Calculated properties

Within PBEsol, site-exchange disorder in Al3Ti (I4/mmm) (D022 structure, long-range order parameter 0.75, where 1 is ordered and 0 random, begun with parallel moments) (remark: relaxed without spin) is found to have a closest Ti···Ti contact of 2.73 Å, a smallest separation between any titanium atom and its nearest aluminum neighbour of 2.64 Å and a closest Al···Al contact of 2.68 Å.